| Compound | Symmetry | Case | Functional | Remark | Formation energy per atom [eV atom⁻¹] |
|---|---|---|---|---|---|
| Pt<sub>5</sub>CuZn<sub>4</sub> | P4/mmm, #123 | - | r2SCAN | - | -0.54 |
| Co2NiSi2 | P3m1 | - | PBEsol | - | -0.16 |
| Ti8InC4 | I4/m | - | LDA | doubtful: it includes the strain energy of another functional's geometry | -0.76 |
| Sc<sub>4</sub>IrPt<sub>2</sub>Zn | R-3m, #166 | - | PET-OMAD-S (machine-learned potential) | - | -0.98 |
| Cu6InSn | P-6m2 | - | SevenNet-l3i5 (machine-learned potential) | - | 0.00 |
| MoW<sub>2</sub>S<sub>4</sub>Se<sub>2</sub> | P-3m1, #164 | - | MS1 | doubtful: it includes the strain energy of another functional's geometry | -0.38 |
| MnNi<sub>6</sub>Ga | P-6m2, #187 | - | r2SCAN | - | -0.21 |
| TiAgCuAl | F-43m, #216 | - | PET-OMat-S (machine-learned potential) | - | -0.16 |
| Ta<sub>8</sub>Ru<sub>3</sub>Zn | P4/mmm, #123 | - | r2SCAN | - | -0.22 |
| FeRhAu | P4/nmm, #129 | - | LDA | doubtful: it includes the strain energy of another functional's geometry | 0.10 |
| MgZrPd<sub>2</sub> | P6<sub>3</sub>/mmc, #194 | - | RPA@r²SCAN | - | -0.67 |
| Zr<sub>3</sub>Pd<sub>2</sub>PtIn<sub>3</sub> | P-62m, #189 | - | LDA | doubtful: it includes the strain energy of another functional's geometry | -0.70 |
| Fr3CuAg2Bi2 | P-1 | P-1 order with 33% unlike pairs | PET-MAD-S 1.6 (machine-learned potential) | - | -0.22 |
| BiSbSTe<sub>2</sub> | Imm2, #44 | - | r2SCAN | - | 0.01 |
| In7P6Sb | R3m | - | r2SCAN | - | -0.32 |
| ScS<sub>2</sub> | C2/m, #12 | - | WC | - | -1.64 |
| La<sub>2</sub>FeGe<sub>4</sub> | Amm2, #38 | - | r2SCAN | doubtful | -0.62 |
| thallium lead triiodide | Cmcm, #63 | - | AM05 | - | -0.92 |
| IrCuAl | Imma, #74 | - | LDA | doubtful: it includes the strain energy of another functional's geometry | -0.19 |
| Ga6NP4As | P3m1 | - | WC | doubtful: it includes the strain energy of another functional's geometry | -0.25 |
| BaRh3Ge2 | P6/mmm | - | PBEsol | - | -0.69 |
| Zr<sub>4</sub>Ni<sub>4</sub>LiAg | P4/mbm, #127 | - | PET-OMat-S (machine-learned potential) | - | -0.34 |
| ordered Sn<sub>0.5</sub>Ge<sub>0.25</sub>Si<sub>0.25</sub> | I-42d, #122 | - | PBEsol | - | 0.08 |
| PbGe2H6 | C2/m | - | r2SCAN | - | 0.29 |
| BaAl2Sn2O8 | P-3 | - | LAK | - | -2.61 |
| Na<sub>2</sub>AgF<sub>3</sub> | P-3m1, #164 | - | PBEsol | - | -2.10 |
| Ti<sub>2</sub>MnNi<sub>2</sub>CoAl<sub>2</sub> | P-4m2, #115 | - | HSE06 | - | -0.33 |
| Fe<sub>6</sub>PdPt<sub>3</sub>Ni<sub>4</sub> | P1, #1 | - | r2SCAN | - | -0.15 |
| Y<sub>2</sub>CoMnCSi<sub>2</sub> | Cm, #8 | - | PBEsol | - | -0.77 |
| Ge<sub>2</sub>Bi<sub>2</sub>S<sub>5</sub> | Cm, #8 | - | BLYP | doubtful: it includes the strain energy of another functional's geometry | -0.22 |
| ordered Sr<sub>0.8</sub>Ca<sub>0.2</sub>S | I4/mmm, #139 | - | WC | - | -2.41 |
| SbAl<sub>3</sub>N<sub>2</sub>P<sub>2</sub> | P3m1, #156 | - | PBEsol | - | -0.46 |